Ba₂MnHgS₄ [P4/mmm], spins alternating (110) planes by DFT-PBE → calculated VBM–CBM gap 0.00 eV
SbBN₂ [P6̄m2] by DFT (LDA) → lowest q = 0 optical phonon frequency ν_opt (minus sign if imaginary) -226.4 1/cm
Mg3As2 [Pn-3m], +1.6% biaxial strain in the (001) plane by DFT-PBEsol → strain-induced change in total energy 3.776 meV/atom, average in-plane normal stress (+ tensile, − compressive) 1.585 GPa
ordered Hg₀.₅Cd₀.₅S₀.₅Te₀.₅ [R3m], at 2 GPa by PET-OMat-S (machine-learned potential) → volume per atom 30.2 Å^3/atom